Calculated properties

Calculations on rhombohedral perovskite cesium germanium bromide with r2SCAN+rVV10 yield a bulk over shear modulus of 1.49, a longitudinal sound speed of 2.55 km/s, a transverse sound speed of 1.52 km/s, a mean sound speed of 1.68 km/s, a Debye temperature of 153 K and a minimum lattice thermal conductivity of 0.29 W/(m K).